Simulation summary

| formula | symmetry | system | theory | result |
|---|---|---|---|---|
| PtAu | R-3m | (11-20) surface, 8.4 Å film | GGA-PBEsol | workfunction 5.3 eV |
| β-HfNBr | R-3m | sheet, 1 layer | PBE+D3(BJ) | VBM depth below vacuum 6.2 eV |